Simulation summary

According to HSE03, Rb₄IrO₄ (0 1 0) (C2/m) (9.7 Å film) has a highest spin magnetic moment among all atomic sites of 1.423 Bohr magnetons.